First-principles data

Crystal  System  Functional  Remark  Result
NH2NH adsorbed on Ru(0001) precovered with 5.9 O per nm²  1.02 nm² cell  rev-vdW-DF2  this method missed its lab check on clean surfaces  energy of formation from NH3(g) and H2(g) 0.12 eV; weakening of adsorption relative to the clean surface (positive if weaker) 0.08 eV
COH/Mo(111)  -  rev-vdW-DF2  this method missed its lab check  formation energy (gas-phase references: CH4, H2O, H2) 1.08 eV
H interstitial in amorphous InGaZnO4 (cooling rate 270 K/ps)  mean over sites, Fermi level at the conduction band minimum, against ½H2  r2SCAN  a learned potential made the glass; not checked against measurements; some of its traps are shallow in r2SCAN, and may ionise in a larger cell  formation energy of the defect in the -1 charge state 0.60 eV